Computed values

- Ga3Al2N3P2 (R3m), (11-20) surface, 5.1 Å film: r2SCAN theoretical E_gap 1.17 eV
- InTiF5(0 1 0) surface (No. 44), 8.9 Å slab: PBEsol γ_surf 0.05 J/m^2
- Zn3Se2Te (No. 156), neutral Cu interstitial, relative to the pure elements, supercell of 24 atoms: TM (remark: doubtful: it includes the strain energy of another functional's geometry) formation energy 2.20 eV
- MgY2Al (No. 123): r2SCAN a-axis length 5.205 Å, length of lattice vector c 3.717 Å
- A15 Ta3Au (Pm-3n), In substituting for Au, 1 in 8: PBEsol energy of substitution 0.68 eV
- TaPt3Ni (C2/c), (001) surface, 8.9 Å film: HSE06 workfunction 5.14 eV
- Hf3Zr3NiSb2 (No. 157), neutral H interstitial, relative to the pure elements, supercell of 27 atoms: HSE06 (remark: doubtful: it includes the strain energy of another functional's geometry) formation energy -0.57 eV
- RhAuIn4(1 0 1) surface (No. 123), 11.1 Å slab: r2SCAN+SOC density of states N(E) averaged over approximately E_F ± 0.2 eV 0.500 states/eV per atom
- tetragonal barium molybdate(0 0 1) surface, 9.5 Å slab: LDA ionisation energy 6.89 eV
- Ag2AlGaCl2Br6 (P1): HSE06 average nearest-neighbour interatomic distance 2.336 Å, Ga–neighbour distance averaged over the 4 closest atoms 2.307 Å, Al–neighbour distance averaged over the 4 closest atoms 2.272 Å
- RbAgH2Br4 (I222), (100) surface, 9.2 Å film: HSE06 theoretical E_gap 3.48 eV
- PbO2 (lead dioxide) (No. 62), (1 0 0)-oriented surface, 4.1 Å slab: WC ionisation energy 7.19 eV
- Hf2TiSe2Te4 (No. 12), free-standing 2D crystal, 1-layer: rVV10 density of states N(E) averaged over approximately E_F ± 0.2 eV 0.293 states/eV per atom
- TaW2Mo2(0001) surface (No. 166), 13.7 Å slab: PBEsol workfunction 4.11 eV
- Sn4Si9C (Cm): PBEsol ΔH_f 0.22 eV atom⁻¹
- Ra2LaOsO6 (Fm-3m), (110) surface, 12.2 Å film: HSEsol (remark: not the ground state) maximum local spin moment 1.650 Bohr magnetons
- rutile-type calcium chloride(1 0 1) surface, 6.9 Å slab: HSEsol theoretical E_gap 6.28 eV; vs measured: bulk CaCl2 (Pnnm): band gap = 10.5 eV (single crystal, XPS and quantum yield)
- In5PAs3Sb (No. 5), S at the As position (site 2 of 3), 1-in-9 replacement: PET-OMat-S+D3(BJ) (machine-learned potential) energy of substitution -0.64 eV
- Ti4NbCN4 (R3m), neutral N vacancy (site 4 of 4), 40-atom cell: r2SCAN density of states N(E) averaged over approximately E_F ± 0.4 eV 0.389 states/eV per atom
- TaWS2Te2 (No. 187): HSE06+D3(BJ) elastic modulus C44 28.94 GPa, Poisson's ratio from the Hill-averaged bulk and shear moduli 0.256
- BaFeCoP2 (No. 119), neutral Co monovacancy, simulation box of 25 atoms: LDA density of states N(E) averaged over approximately E_F ± 0.4 eV 0.585 states/eV per atom
- Na5BrI4(0 0 1) surface (No. 139), 15.8 Å slab: PBEsol ionisation energy 6.00 eV
- PtNi4 (No. 87), neutral Pt monovacancy, simulation box of 30 atoms: HSE12 (remark: doubtful: the cells may be in different spin or electronic states, so their differences needn't come from the stated change) density of states N(E) averaged over approximately E_F ± 0.4 eV 0.241 states/eV per atom, spin polarization P close to the Fermi level -19.95 %, total spin magnetic moment of the cell 23.34 Bohr magnetons, maximum local spin moment 1.010 Bohr magnetons
- Zr2Ti2VC5 (R-3m), Si substituting for C (next to 3 Ti and 3 Zr), 1 in 20: r2SCAN energy of substitution 3.24 eV